According to GGA-PBE, LiMnAsO4 [#82] has an a-axis lattice constant of 4.979 Å, a lattice parameter c of 7.952 Å, a density of 3.383 g cm⁻³, a mean distance to the closest neighbouring atom of 1.819 Å and a separation of the closest pair of atoms of 1.727 Å.
At the GGA-PBE level, a (11-20) slab of ordered Cd0.5Hg0.5Se0.5Te0.5 [#156] (8.9 Å film) (remark: doubtful: it includes the strain energy of another functional's geometry) shows a surface energy σ of 0.17 J/m².